Simulation summary

PBE0@PBE run on GaAl4P3As2 (Imm2), (100) surface, 5.9 Å film finished: electron affinity (EA) = 4.59 eV
PW91 run on Ag (R-3m) finished: DOS within ~0.2 eV of EF = 0.277 states/eV per atom, mean magnitude of the group velocity on the Fermi surface = 13.60 10⁵ m/s
HSE06@PBE run on CaHfO2F2 (R3m) finished: calculated minimum direct energy gap = 7.683 eV
LDA run on ordered In0.5Ga0.5Se (P-3m1) finished: softest optical mode frequency at q = 0 (negative if unstable) = 13.04 cm⁻¹